Relaxed structures from a DFT study of interstitial C near the interface of nitrided SiO2 on 4H-SiC(11-20)

They can include metastable forms and reference structures, such as a clean host or a free molecule. Learned potentials proposed many of the starting structures, and made any amorphous part.

A periodic cell (C137H8N24O120Si214, charge +1, net moment 1 μB), relaxed in HSE06:
503
Lattice="10.6618 10.0772 0 -10.6618 10.0772 0 0.2082 1.0451 27.3764" pbc="T T T"
N 0.927 3.967 0.01
Si 0.997 2.274 0.471
Si -0.978 5.628 0.65
Si -7.935 10.112 0.628
Si 2.635 10.261 0.618
C -7.83 12.036 0.551
C 2.727 12.212 0.582
Si -4.46 7.822 0.724
Si 6.199 7.813 0.726
C -4.355 9.694 0.726
C 6.298 9.688 0.718
Si -2.649 10.496 0.746
Si 8.011 10.468 0.728
Si 0.951 12.961 0.659
Si -0.714 15.456 0.694
C 0.802 4.927 0.751
Si 4.598 5.273 0.793
Si 0.906 7.905 0.802
Si -4.382 12.931 0.797
Si 6.266 12.93 0.793
Si 4.593 15.355 0.799
Si 0.94 17.881 0.793
N -4.444 4.605 0.92
N -6.02 7.025 0.932
N 4.623 7.027 0.922
N -0.738 7.308 0.905
N -9.612 9.568 0.889
N 1.001 9.644 0.884
N -2.802 12.239 0.935
N 7.856 12.226 0.9
N -4.448 14.679 0.916
N 0.874 14.718 0.874
N -0.65 17.202 0.926
C 0.064 2.085 2.095
Si -1.735 2.776 2.141
C -1.725 4.697 2.114
C 3.624 9.673 2.14
C -1.728 14.747 2.14
Si 0.084 0.18 2.206
C 3.587 4.627 2.229
Si -3.519 5.293 2.228
C -3.46 7.184 2.177
C 1.871 7.213 2.248
C 7.204 7.168 2.165
Si -6.996 7.715 2.244
Si 3.66 7.777 2.218
Si -1.718 7.884 2.245
C -7.007 9.607 2.174
C 8.966 9.686 2.158
C -1.71 9.754 2.198
Si -5.269 10.332 2.229
Si 0.072 10.347 2.207
Si 5.382 10.346 2.214
C 0.043 12.222 2.159
Si -7.073 12.786 2.202
Si 3.587 12.821 2.217
Si -1.749 12.862 2.203
C 3.587 14.715 2.239
Si 1.819 15.338 2.223
Si -3.495 15.361 2.214
C 1.887 17.213 2.24
Si -1.682 17.862 2.197
Si 1.894 5.365 2.308
C -5.307 12.22 2.256
C 5.355 12.226 2.255
Si 0.933 2.736 3.693
C 0.921 4.643 3.72
Si -0.848 5.311 3.727
Si 6.304 7.801 3.742
C 6.293 9.695 3.735
Si -7.933 10.274 3.727
Si 2.724 10.306 3.726
Si 8.078 10.327 3.734
C -7.962 12.179 3.722
C 2.698 12.199 3.739
C 8.087 12.239 3.73
Si 0.922 12.835 3.743
Si -0.838 15.36 3.74
C -4.372 4.658 3.776
Si 4.509 5.274 3.777
C -6.134 7.158 3.796
C -0.83 7.209 3.762
C 4.518 7.176 3.77
Si -4.366 7.802 3.759
Si 0.953 7.83 3.786
C -9.713 9.669 3.761
C -4.368 9.694 3.754
C 0.938 9.709 3.763
Si -2.597 10.354 3.769
C -2.601 12.245 3.774
Si -4.389 12.849 3.778
Si 6.283 12.843 3.766
C -4.374 14.74 3.77
C 0.937 14.723 3.766
Si 4.496 15.342 3.783
C -0.827 17.259 3.762
Si 0.965 17.853 3.771
Si 0.065 0.237 5.291
C 0.06 2.136 5.251
Si -1.713 2.766 5.28
C 3.601 4.64 5.288
C -1.716 4.658 5.265
Si -3.494 5.287 5.304
Si 1.83 5.277 5.29
C -3.48 7.181 5.289
C 1.843 7.174 5.293
C 7.179 7.181 5.28
Si -7.038 7.79 5.31
Si -1.712 7.813 5.307
Si 3.624 7.801 5.298
C -7.043 9.681 5.277
C -1.715 9.699 5.295
C 3.619 9.688 5.27
C 8.95 9.693 5.276
Si -5.267 10.318 5.29
Si 0.06 10.331 5.306
Si 5.4 10.318 5.279
C -5.282 12.213 5.295
C 0.05 12.219 5.29
C 5.391 12.212 5.288
Si -7.06 12.824 5.278
Si -1.722 12.849 5.309
Si 3.606 12.827 5.285
C -1.721 14.735 5.284
C 3.608 14.713 5.304
Si 1.831 15.348 5.301
Si -3.493 15.365 5.302
C 1.848 17.243 5.301
Si -1.708 17.879 5.294
Si 0.944 2.755 6.807
C 0.941 4.645 6.812
C -4.383 4.651 6.83
Si -0.83 5.285 6.816
Si 4.498 5.278 6.83
C -6.152 7.172 6.839
C -0.821 7.178 6.826
C 4.507 7.174 6.828
Si -4.379 7.802 6.826
Si 0.953 7.801 6.832
Si 6.284 7.801 6.817
C -9.712 9.687 6.829
C -4.382 9.69 6.822
C 0.951 9.688 6.834
C 6.282 9.689 6.813
Si -7.938 10.315 6.822
Si -2.607 10.326 6.834
Si 2.726 10.319 6.822
Si 8.058 10.323 6.818
C -7.944 12.21 6.816
C -2.615 12.219 6.837
C 2.72 12.21 6.824
C 8.056 12.218 6.816
Si -4.391 12.841 6.831
Si 0.944 12.837 6.828
Si 6.277 12.839 6.825
C -4.388 14.73 6.828
C 0.944 14.724 6.832
Si -0.828 15.362 6.826
Si 4.501 15.353 6.836
C -0.821 17.255 6.824
Si 0.954 17.874 6.83
C 0.054 2.134 8.344
C -1.719 4.648 8.349
C -3.485 7.176 8.349
C 7.176 7.176 8.344
Si 5.391 10.322 8.35
C 5.385 12.215 8.35
Si -1.721 2.759 8.36
C 3.607 4.648 8.356
Si -3.493 5.284 8.363
Si 1.833 5.279 8.355
C 1.845 7.173 8.351
Si -7.043 7.799 8.371
Si -1.712 7.8 8.361
Si 3.619 7.8 8.366
C -7.049 9.689 8.36
C -1.714 9.689 8.362
C 3.615 9.689 8.357
C 8.947 9.689 8.353
Si -5.274 10.322 8.355
Si 0.061 10.319 8.378
C -5.282 12.215 8.354
C 0.053 12.211 8.36
Si -7.057 12.836 8.364
Si -1.723 12.838 8.374
Si 3.608 12.836 8.367
C -1.721 14.726 8.358
C 3.61 14.725 8.364
Si -3.495 15.361 8.362
Si 1.834 15.356 8.365
C 1.845 17.251 8.354
Si -1.712 17.877 8.357
Si 0.06 20.395 8.371
Si 0.934 2.753 9.892
C 0.94 4.642 9.883
C -4.385 4.652 9.893
Si -0.835 5.275 9.893
Si 4.502 5.282 9.892
C -6.146 7.178 9.902
C -0.816 7.17 9.883
C 4.516 7.178 9.897
Si -4.371 7.802 9.884
Si 0.96 7.795 9.888
Si 6.291 7.802 9.88
C -9.712 9.685 9.916
C -4.38 9.69 9.878
C 0.952 9.684 9.92
C 6.282 9.69 9.874
Si -7.937 10.316 9.906
Si -2.604 10.32 9.901
Si 2.727 10.317 9.906
Si 8.058 10.32 9.893
C -7.949 12.212 9.904
C -2.618 12.214 9.907
C 2.715 12.212 9.908
C 8.046 12.214 9.897
Si -4.394 12.841 9.888
Si 0.935 12.831 9.903
Si 6.269 12.841 9.885
C -4.387 14.73 9.892
C 0.941 14.72 9.894
Si -0.835 15.353 9.899
Si 4.503 15.359 9.896
C -0.817 17.249 9.882
Si 0.959 17.872 9.889
C 0.043 2.128 11.423
C -1.736 4.64 11.432
C 3.621 4.656 11.421
Si -3.508 5.286 11.431
Si 1.837 5.267 11.416
C -3.478 7.182 11.406
C 1.857 7.173 11.401
C 7.184 7.182 11.403
Si -7.026 7.799 11.445
Si -1.692 7.8 11.418
Si 3.636 7.798 11.442
C -7.047 9.696 11.447
C -1.717 9.691 11.435
C 3.616 9.695 11.446
C 8.944 9.692 11.429
Si -5.26 10.324 11.409
Si 5.402 10.324 11.406
C -5.28 12.225 11.413
C 0.043 12.205 11.432
C 5.384 12.225 11.411
Si -7.068 12.842 11.448
C -1.736 14.718 11.438
C 3.622 14.734 11.427
Si 1.836 15.345 11.424
Si -3.508 15.364 11.431
C 1.856 17.252 11.405
Si -1.693 17.877 11.416
Si -1.74 2.746 11.45
Si 0.059 10.309 11.473
Si -1.74 12.823 11.458
Si 3.595 12.842 11.451
Si 0.058 20.386 11.468
Si -0.814 5.283 12.942
C -0.766 7.169 12.94
C -4.363 9.692 12.943
C 6.298 9.692 12.94
Si -0.815 15.361 12.948
C -0.766 17.248 12.94
Si 0.891 2.719 12.992
C 0.932 4.623 12.955
Si 4.484 5.289 12.982
C -6.102 7.172 13.005
C 4.56 7.171 13.002
Si -4.336 7.797 12.963
Si 1.002 7.788 12.956
Si 6.325 7.797 12.96
Si -7.954 10.337 12.992
Si -2.586 10.299 13.003
Si 2.709 10.337 12.992
Si 8.074 10.299 12.996
C -7.996 12.221 13.023
C -2.641 12.204 13.029
C 2.667 12.221 13.026
C 8.021 12.204 13.023
Si -4.41 12.848 12.967
Si 0.891 12.797 12.999
Si 6.252 12.847 12.966
C -4.394 14.738 13.004
C 0.932 14.701 12.963
C 6.268 14.738 13.005
Si 4.483 15.367 12.987
Si 1.001 17.866 12.958
C 0.955 9.677 13.067
C 0.954 19.754 13.064
N 2.021 7.103 14.212
N -5.441 12.218 14.235
N 5.222 12.217 14.236
N 2.021 17.182 14.217
N -0.088 2.001 14.298
N 3.491 4.624 14.288
N -3.329 7.136 14.254
N -1.645 9.576 14.333
N 9.013 9.577 14.327
N -0.087 12.079 14.306
N 3.491 14.702 14.294
N -3.33 17.214 14.251
Si 1.886 5.371 14.384
Si -1.719 7.815 14.416
Si -5.315 10.458 14.357
Si 5.348 10.456 14.357
Si 1.883 15.45 14.393
Si -1.721 17.893 14.415
Si -1.666 2.766 14.515
C -1.658 4.669 14.526
Si -3.414 5.381 14.45
Si -7.07 7.823 14.466
Si 3.591 7.822 14.463
C -7.011 9.688 14.465
C 3.652 9.687 14.464
Si -1.666 12.844 14.522
Si -7.018 12.951 14.452
Si 3.644 12.952 14.455
C -1.661 14.747 14.532
Si -3.417 15.459 14.451
Si -0.064 20.406 14.548
Si -0.06 10.329 14.555
H -7.519 10.044 15.37
H 3.144 10.042 15.369
O -4.324 10.121 15.574
O 6.335 10.113 15.576
O 0.923 5.159 15.699
O -1.012 7.11 15.722
O 0.918 15.24 15.708
O -1.017 17.191 15.723
O -4.192 4.937 15.795
H 8.419 12.349 15.782
H -2.242 12.35 15.79
O -4.198 15.02 15.794
Si -0.674 5.504 15.892
O -6.488 7.326 15.896
O 4.164 7.324 15.896
Si -0.68 15.585 15.9
O -7.512 12.602 15.979
O 3.148 12.603 15.983
O 0.445 9.907 16.074
O 0.434 19.978 16.065
O 4.152 4.68 17.103
O 4.159 14.753 17.106
Si -4.28 10.019 17.154
Si 6.37 10.008 17.158
Si -4.931 15.13 17.211
Si 5.738 15.123 17.212
O -1.103 5.068 17.387
Si -6.03 7.59 17.419
Si 4.615 7.592 17.42
Si -7.329 13.4 17.396
Si 3.337 13.398 17.401
O -1.117 15.153 17.396
O -5.529 9.112 17.613
O 5.106 9.117 17.612
O 7.738 9.317 17.596
O -2.899 9.351 17.584
Si 0.535 9.974 17.708
Si 0.519 20.041 17.699
O -4.831 6.559 17.752
O 5.821 6.566 17.752
O -4.269 11.491 17.764
O 6.401 11.48 17.766
O 0.403 1.434 18.109
O 1.897 3.571 18.063
O 0.416 11.52 18.121
O 1.909 13.653 18.08
O -4.263 14.079 18.231
O 6.405 14.069 18.23
O -8.733 9.402 18.254
O 1.94 9.412 18.275
O 3.408 7.32 18.456
O -6.448 12.59 18.495
O 4.219 12.58 18.493
O 3.423 17.404 18.455
O -0.609 19.233 18.547
O -0.593 9.165 18.555
Si -4.842 12.649 18.7
Si 5.825 12.639 18.699
Si 0.938 2.658 18.991
Si -0.79 5.013 18.967
Si -2.142 9.297 18.999
Si 8.507 9.277 19.005
Si 0.945 12.744 19.009
Si -0.795 15.1 18.976
O 0.435 6.011 19.339
Si -7.933 8.49 19.33
Si 2.727 8.481 19.345
O 0.43 16.107 19.323
O -0.358 3.522 19.409
O -0.352 13.611 19.414
O -2.763 8.027 19.774
O -2.771 18.094 19.801
O -2.056 5.487 19.867
O -2.407 10.592 19.945
O 8.243 10.578 19.942
O -2.049 15.566 19.898
O -6.742 9.311 20.044
O 3.928 9.274 20.075
O -4.365 12.411 20.208
O 6.295 12.402 20.209
O -8.871 12.245 20.269
O 1.786 12.254 20.295
O 1.771 7.88 20.508
O 1.781 17.966 20.498
Si -2.242 6.853 20.731
Si 0.654 16.849 20.746
Si 0.647 6.76 20.759
Si -2.234 16.932 20.767
Si -3.472 11.287 20.953
Si 7.185 11.276 20.953
O -0.782 7.364 21.239
O -0.767 17.46 21.238
Si -6.117 9.784 21.448
O -4.533 10.148 21.437
Si 4.541 9.769 21.476
O 6.121 10.148 21.453
Si -8.312 11.915 21.727
O -6.917 11.129 21.807
O 3.721 11.105 21.823
Si 2.336 11.91 21.756
O 1.018 5.704 21.937
O 1.028 15.779 21.91
O -3.24 6.613 21.969
O -3.206 16.699 22.029
O -2.635 12.047 22.119
O 8.035 12.032 22.112
O -6.399 8.602 22.514
O -9.468 11.037 22.461
O 1.169 11.048 22.491
O 4.284 8.596 22.56
O -7.999 13.249 22.599
O 2.658 13.229 22.643
O -1.015 4.119 22.662
O -0.996 14.192 22.654
O -3.675 14.304 22.946
O 6.964 14.283 22.9
Si 8.289 13.348 23.026
Si -2.357 13.359 23.035
Si 0.163 5.128 23.187
Si -3.873 5.786 23.215
Si 0.171 15.223 23.169
Si -3.833 15.881 23.291
O -5.399 6.308 23.478
O 5.291 6.311 23.56
Si -5.784 7.867 23.804
Si 4.91 7.88 23.856
O -0.476 6.325 24.045
O -0.481 16.429 23.995
O 6.357 8.526 24.095
O -4.37 8.563 24.09
Si -9.628 10.829 24.052
Si 1.002 10.849 24.083
Si 2.346 3.372 24.166
O 1.185 4.475 24.247
Si 2.314 13.461 24.203
O 1.193 14.601 24.245
O 10.145 10.778 24.432
O -8.811 9.542 24.542
O -0.548 10.743 24.453
O -3.03 5.995 24.59
O 1.855 9.577 24.564
O -2.103 12.874 24.568
O 8.53 12.863 24.562
O -2.98 16.07 24.667
O -8.916 12.085 24.785
O 1.654 12.127 24.833
O -1.851 8.292 24.919
Si -1.656 6.702 25.044
O 7.556 10.508 24.996
O -3.141 10.554 25.022
O -6.741 8.124 25.094
O 3.957 8.204 25.147
O -7.048 13.824 25.085
O 3.59 13.826 25.11
Si -1.57 16.732 25.123
O -1.784 18.331 25.052
Si 7.424 8.925 25.205
Si -3.29 8.969 25.18
Si -1.796 11.427 25.199
Si 8.872 11.413 25.176
Si -7.858 9.089 25.759
Si 2.812 9.162 25.79
O -1.345 6.274 26.582
O -3.726 8.425 26.636
O 6.915 8.407 26.642
O -7.247 10.362 26.629
O 3.363 10.469 26.643
Si -6.577 14.014 26.612
Si 4.042 14.074 26.634
O -1.134 16.207 26.594
H 0.493 2.688 26.749
O 1.842 8.369 26.837
O -1.52 11.405 26.787
O 9.136 11.379 26.767
O -5.019 13.545 26.826
O 5.594 13.556 26.845
H 0.418 13.688 26.803
O 1.85 18.388 26.806
O 4.101 5.559 26.897
O 4.119 15.696 26.868
H -4.683 11.092 27.214
H 5.971 11.078 27.202

A periodic cell (C137H8N24O120Si214), relaxed in HSE06:
503
Lattice="10.6618 10.0772 0 -10.6618 10.0772 0 0.2082 1.0451 27.3764" pbc="T T T"
N 0.188 4.693 0.037
Si -1.117 5.622 0.527
Si 1.134 2.551 0.598
Si -7.941 10.124 0.623
Si 2.632 10.239 0.623
C -7.763 12.012 0.584
C 2.726 12.197 0.59
Si -4.481 7.828 0.699
Si 6.206 7.803 0.735
C -4.359 9.698 0.733
C 6.308 9.679 0.72
Si -2.648 10.482 0.747
Si 8.02 10.476 0.73
Si 0.955 12.95 0.667
Si -0.706 15.453 0.701
C 1.168 4.387 0.781
Si 4.617 5.256 0.821
Si 0.902 7.851 0.789
Si -4.36 12.923 0.802
Si 6.263 12.922 0.8
Si 4.582 15.346 0.804
Si 0.937 17.886 0.804
N -4.469 4.591 0.935
N -6.032 7.015 0.933
N 4.637 7.013 0.928
N -0.738 7.279 0.891
N -9.615 9.567 0.88
N 1.004 9.61 0.884
N -2.779 12.228 0.933
N 7.852 12.225 0.91
N -4.421 14.671 0.923
N 0.877 14.707 0.88
N -0.65 17.197 0.936
C 0.078 2.09 2.126
Si -1.72 2.796 2.131
C -1.752 4.708 2.1
C 3.627 9.65 2.142
C -1.715 14.737 2.147
Si 0.096 0.202 2.188
Si -3.526 5.283 2.228
C -3.468 7.179 2.151
C 1.873 7.158 2.226
C 7.214 7.161 2.174
Si -6.998 7.711 2.246
Si 3.655 7.746 2.217
Si -1.71 7.861 2.223
C -7.007 9.598 2.175
C -1.706 9.738 2.193
C 8.976 9.687 2.154
Si -5.266 10.325 2.236
Si 0.08 10.321 2.201
Si 5.384 10.332 2.215
C 0.052 12.204 2.163
Si -7.026 12.775 2.223
Si -1.735 12.849 2.206
Si 3.588 12.809 2.221
C 3.581 14.704 2.246
Si 1.82 15.332 2.229
Si -3.479 15.353 2.226
C 1.886 17.207 2.246
Si -1.676 17.864 2.203
C 3.651 4.611 2.275
Si 1.916 5.28 2.259
C -5.268 12.208 2.272
C 5.353 12.211 2.261
Si 0.939 2.731 3.711
C 0.937 4.63 3.731
Si -0.839 5.297 3.692
Si -4.362 7.792 3.745
Si 6.309 7.793 3.745
C 6.302 9.687 3.737
Si -7.928 10.268 3.726
Si 2.728 10.288 3.724
Si 8.087 10.328 3.728
C -7.947 12.171 3.734
C 2.702 12.185 3.745
C 8.093 12.236 3.728
Si 0.929 12.822 3.745
Si -0.83 15.353 3.745
C -4.379 4.651 3.781
Si 4.534 5.261 3.793
C -6.132 7.149 3.797
C -0.827 7.196 3.752
C 4.527 7.166 3.776
Si 0.963 7.795 3.764
C -9.709 9.666 3.757
C -4.362 9.683 3.757
C 0.946 9.685 3.759
Si -2.588 10.339 3.764
C -2.583 12.232 3.78
Si -4.366 12.841 3.788
Si 6.29 12.835 3.765
C -4.347 14.732 3.788
C 0.941 14.712 3.772
Si 4.496 15.333 3.786
C -0.821 17.253 3.768
Si 0.969 17.853 3.773
Si 0.071 0.233 5.288
C 0.066 2.127 5.268
Si -1.706 2.761 5.275
C 3.614 4.631 5.301
C -1.708 4.652 5.255
Si -3.486 5.278 5.297
Si 1.834 5.264 5.281
C -3.475 7.171 5.28
C 1.849 7.162 5.289
C 7.187 7.174 5.287
Si -7.032 7.784 5.309
Si -1.703 7.798 5.294
Si 3.629 7.789 5.297
C -7.036 9.673 5.28
C -1.707 9.687 5.293
C 3.625 9.678 5.272
C 8.956 9.688 5.276
Si -5.26 10.309 5.289
Si 0.069 10.313 5.299
Si 5.406 10.31 5.277
C -5.27 12.204 5.301
C 0.06 12.205 5.294
C 5.396 12.204 5.291
Si -7.05 12.817 5.283
Si -1.709 12.838 5.311
Si 3.612 12.817 5.286
C -1.707 14.726 5.294
C 3.609 14.704 5.308
Si 1.836 15.34 5.303
Si -3.477 15.358 5.311
C 1.853 17.236 5.304
Si -1.702 17.875 5.296
Si 0.95 2.75 6.812
C -4.376 4.644 6.83
C 0.95 4.638 6.816
Si -0.822 5.276 6.806
Si 4.505 5.27 6.834
C -6.145 7.164 6.84
C -0.815 7.169 6.822
C 4.514 7.167 6.833
Si -4.371 7.793 6.818
Si 0.96 7.79 6.823
Si 6.29 7.795 6.819
C -9.706 9.68 6.831
C -4.375 9.681 6.823
C 0.958 9.679 6.834
C 6.288 9.683 6.815
Si -7.931 10.309 6.821
Si -2.599 10.316 6.829
Si 2.732 10.309 6.819
Si 8.065 10.318 6.814
C -7.937 12.202 6.823
C -2.606 12.21 6.84
C 2.727 12.202 6.828
C 8.061 12.213 6.817
Si -4.382 12.834 6.833
Si 0.952 12.828 6.828
Si 6.283 12.833 6.823
C -4.379 14.723 6.836
C 0.951 14.716 6.837
Si 4.508 15.346 6.834
Si -0.818 15.355 6.829
C -0.815 17.249 6.829
Si 0.96 17.868 6.83
C -1.713 4.643 8.347
C -3.479 7.17 8.347
C 7.182 7.171 8.348
Si 5.396 10.316 8.348
C 0.06 2.128 8.351
Si -1.716 2.754 8.358
C 3.614 4.642 8.363
Si -3.487 5.277 8.359
Si 1.839 5.272 8.353
C 1.85 7.167 8.35
Si -7.037 7.793 8.37
Si -1.705 7.792 8.354
Si 3.625 7.793 8.365
C -7.043 9.683 8.362
C -1.708 9.682 8.362
C 3.62 9.683 8.359
C 8.952 9.684 8.354
Si -5.267 10.316 8.353
Si 0.067 10.312 8.374
C -5.275 12.209 8.358
C 0.06 12.204 8.363
C 5.39 12.209 8.352
Si -7.05 12.83 8.365
Si -1.716 12.832 8.374
Si 3.614 12.83 8.367
C -1.714 14.72 8.363
C 3.616 14.719 8.366
Si -3.488 15.355 8.365
Si 1.841 15.35 8.365
C 1.851 17.245 8.358
Si -1.706 17.872 8.357
Si 0.066 20.39 8.369
Si 0.939 2.749 9.893
C -4.38 4.648 9.893
C 0.946 4.638 9.886
Si -0.829 5.27 9.889
Si 4.507 5.277 9.893
C -6.14 7.174 9.904
C -0.811 7.165 9.882
C 4.521 7.173 9.901
Si -4.365 7.797 9.88
Si 0.965 7.79 9.883
Si 6.296 7.798 9.88
C -9.707 9.68 9.918
C -4.375 9.684 9.878
C 0.956 9.68 9.92
C 6.287 9.685 9.876
Si -7.932 10.312 9.905
Si -2.598 10.315 9.897
Si 2.732 10.312 9.904
Si 8.063 10.316 9.89
C -7.944 12.207 9.908
C -2.613 12.209 9.909
C 2.72 12.207 9.91
C 8.05 12.21 9.898
Si -4.389 12.837 9.888
Si 0.941 12.826 9.902
Si 6.275 12.837 9.884
C -4.381 14.725 9.897
C 0.947 14.716 9.897
Si -0.829 15.349 9.9
Si 4.509 15.354 9.895
C -0.812 17.244 9.886
Si 0.965 17.868 9.889
C 0.047 2.125 11.425
Si -1.736 2.743 11.448
C -1.731 4.637 11.432
C 3.626 4.653 11.425
Si -3.503 5.282 11.428
Si 1.841 5.264 11.415
C -3.473 7.178 11.405
C 1.861 7.17 11.401
C 7.188 7.179 11.407
Si -7.021 7.795 11.445
Si -1.688 7.796 11.413
Si 3.64 7.795 11.442
C -7.043 9.693 11.448
C -1.713 9.688 11.434
C 3.62 9.692 11.447
C 8.947 9.689 11.429
Si -5.256 10.32 11.405
Si 5.405 10.321 11.405
C -5.275 12.222 11.414
C 0.048 12.202 11.434
C 5.388 12.222 11.412
Si -7.064 12.838 11.449
Si 3.599 12.839 11.45
C -1.731 14.714 11.441
C 3.627 14.731 11.428
Si 1.841 15.341 11.424
Si -3.503 15.361 11.433
C 1.861 17.248 11.407
Si -1.688 17.874 11.416
Si 0.063 10.305 11.47
Si -1.736 12.82 11.457
Si 0.062 20.383 11.466
Si -0.811 5.282 12.941
C -0.762 7.167 12.937
C -4.36 9.69 12.94
C 6.301 9.691 12.941
Si -0.812 15.359 12.949
C -0.762 17.245 12.943
Si 0.893 2.718 12.99
C 0.935 4.621 12.955
Si 4.487 5.287 12.984
C -6.097 7.17 13.009
C 4.563 7.17 13.008
Si -4.332 7.795 12.961
Si 1.004 7.787 12.952
Si 6.328 7.795 12.961
Si -7.952 10.335 12.99
Si -2.583 10.297 12.999
Si 2.712 10.335 12.99
Si 8.076 10.297 12.993
C -7.994 12.219 13.025
C -2.638 12.202 13.031
C 2.671 12.219 13.026
C 8.024 12.202 13.023
Si -4.407 12.846 12.967
Si 0.895 12.794 12.999
Si 6.255 12.845 12.966
C -4.39 14.736 13.008
C 0.935 14.698 12.966
C 6.273 14.735 13.004
Si 4.488 15.364 12.986
Si 1.006 17.863 12.959
C 0.958 9.675 13.068
C 0.956 19.752 13.065
N 2.021 7.102 14.21
N -5.441 12.219 14.234
N 5.226 12.215 14.239
N 2.025 17.181 14.22
N -0.086 2.002 14.298
N 3.494 4.624 14.29
N -3.325 7.136 14.253
N -1.642 9.575 14.331
N 9.013 9.576 14.325
Si -5.316 10.459 14.348
N -0.084 12.078 14.307
N 3.495 14.701 14.294
N -3.327 17.214 14.253
Si -3.41 5.38 14.447
Si 1.889 5.37 14.382
Si -1.715 7.815 14.411
Si 5.349 10.453 14.356
Si 1.887 15.448 14.393
Si -1.718 17.893 14.414
Si -1.664 2.767 14.514
C -1.654 4.67 14.53
Si -7.066 7.823 14.469
Si 3.589 7.822 14.466
C -7.009 9.688 14.464
C 3.652 9.686 14.463
Si -1.663 12.842 14.522
Si 3.647 12.95 14.453
Si -7.018 12.951 14.453
C -1.659 14.746 14.536
Si -3.415 15.46 14.454
Si -0.066 20.408 14.542
Si -0.057 10.328 14.555
H -7.515 10.045 15.369
H 3.145 10.043 15.368
O -4.323 10.13 15.565
O 6.326 10.099 15.581
O 0.928 5.16 15.699
O -1.005 7.115 15.718
O 0.922 15.24 15.709
O -1.013 17.192 15.724
O -4.195 4.936 15.788
H -2.238 12.348 15.791
H 8.422 12.349 15.783
O -4.203 15.036 15.8
Si -0.666 5.51 15.893
O -6.488 7.339 15.907
O 4.14 7.33 15.91
Si -0.676 15.586 15.901
O -7.512 12.607 15.983
O 3.145 12.607 15.98
O 0.445 9.91 16.078
O 0.419 19.988 16.064
O 4.141 4.691 17.101
Si -4.272 10.045 17.144
O 4.154 14.76 17.105
Si 6.352 10.004 17.164
Si -4.943 15.146 17.212
Si 5.736 15.123 17.205
O -1.082 5.095 17.396
Si -6.013 7.6 17.426
Si 4.588 7.599 17.436
Si -7.341 13.412 17.398
Si 3.33 13.404 17.396
O -1.111 15.158 17.399
O -5.497 9.115 17.62
O 5.081 9.126 17.622
O 7.716 9.313 17.61
O -2.868 9.415 17.556
O -4.821 6.557 17.747
Si 0.532 9.98 17.712
Si 0.507 20.044 17.695
O 5.8 6.579 17.761
O -4.289 11.517 17.75
O 6.388 11.482 17.76
O 0.417 1.433 18.124
O 1.882 3.582 18.06
O 0.414 11.527 18.123
O 1.903 13.659 18.078
O -8.747 9.378 18.219
O -4.275 14.099 18.234
O 6.4 14.067 18.22
O 1.933 9.415 18.285
O 3.384 7.32 18.476
O -6.461 12.611 18.506
O 4.209 12.585 18.488
O 3.454 17.422 18.479
O -0.624 19.248 18.549
O -0.593 9.171 18.563
Si 5.814 12.641 18.694
Si -4.853 12.668 18.701
Si 0.928 2.672 18.999
Si -0.8 5.019 18.981
Si -2.146 9.317 18.986
Si 8.493 9.288 19.016
Si 0.944 12.75 19.012
Si -0.789 15.11 18.979
Si -7.935 8.514 19.32
O 0.438 16.115 19.326
O -0.387 3.517 19.397
O 0.423 5.993 19.413
Si 2.698 8.479 19.368
O -0.352 13.619 19.418
O -2.801 8.033 19.705
O -2.086 5.494 19.846
O -2.776 18.106 19.817
O 8.231 10.593 19.947
O -2.044 15.581 19.896
O -6.779 9.402 20.008
O -2.416 10.593 19.953
O 3.904 9.268 20.09
O -4.361 12.428 20.202
O 6.277 12.409 20.204
O -8.888 12.301 20.292
O 1.786 12.261 20.297
O 1.725 7.896 20.529
O 1.785 17.984 20.488
Si -2.303 6.869 20.687
Si 0.663 16.864 20.746
Si 0.589 6.79 20.816
Si -2.229 16.942 20.774
Si -3.48 11.3 20.956
Si 7.17 11.291 20.958
O -0.861 7.4 21.228
O -0.76 17.473 21.233
Si -6.157 9.849 21.425
O -4.561 10.172 21.426
O 6.108 10.159 21.45
Si 4.53 9.77 21.485
O 3.705 11.102 21.834
O -6.914 11.216 21.793
Si 2.323 11.912 21.764
Si -8.327 11.972 21.753
O -3.349 6.633 21.881
O 1.041 15.801 21.912
O -3.196 16.704 22.037
O 0.926 5.801 22.055
O -2.634 12.062 22.114
O 8.008 12.062 22.112
O -6.515 8.661 22.458
O -9.464 11.061 22.473
O 1.146 11.056 22.488
O 2.622 3.22 22.642
O 4.295 8.591 22.562
O -0.986 14.216 22.634
O -1.083 4.169 22.71
O 2.646 13.229 22.651
O 6.879 14.301 22.827
Si -2.338 13.373 23.031
Si 8.215 13.388 23.031
O -3.662 14.313 22.954
Si -3.997 5.807 23.119
Si 0.179 15.242 23.168
Si 0.078 5.175 23.295
Si -3.821 15.889 23.303
O -5.517 6.358 23.364
O 5.302 6.314 23.567
Si -5.899 7.907 23.739
Si 4.922 7.884 23.864
O -4.519 8.661 24.027
O -0.478 16.448 23.99
O 6.373 8.526 24.095
Si 0.984 10.847 24.083
Si -9.678 10.871 24.063
Si 2.304 3.406 24.217
O -0.596 6.299 24.217
Si 2.3 13.462 24.213
O 1.196 14.62 24.245
O 1.144 4.508 24.296
O -0.566 10.716 24.449
O 10.079 10.862 24.376
O -3.199 6.031 24.499
O 1.872 9.595 24.545
O -8.91 9.566 24.577
O -2.051 12.893 24.557
O 8.41 12.9 24.57
O -2.967 16.082 24.674
O -2.014 8.342 24.753
O -8.964 12.112 24.812
O 1.612 12.139 24.831
Si -1.878 6.764 25.048
O -6.848 8.116 25.038
O 7.53 10.518 25.024
O -3.199 10.633 24.956
O 3.969 8.217 25.145
Si -3.414 9.052 25.099
O -7.072 13.831 25.12
O 3.58 13.808 25.119
Si -1.558 16.749 25.129
O -1.774 18.349 25.056
Si 7.428 8.932 25.218
Si -1.811 11.427 25.18
Si 8.823 11.462 25.178
Si -7.916 9.098 25.758
Si 2.816 9.171 25.784
O -1.891 6.524 26.635
O 6.924 8.395 26.648
O -3.848 8.52 26.555
O -7.269 10.353 26.619
O 3.37 10.479 26.634
Si -6.563 14.003 26.642
Si 4.038 14.059 26.644
O -1.119 16.215 26.594
H 0.616 3.233 26.756
O 1.851 8.374 26.812
O -1.55 11.373 26.767
O 9.141 11.418 26.757
O -4.99 13.553 26.822
H 0.419 13.681 26.811
O 1.829 18.374 26.816
O 4.11 5.55 26.925
O 5.59 13.544 26.851
O 4.106 15.683 26.873
H -4.687 11.11 27.226
H 5.975 11.065 27.207
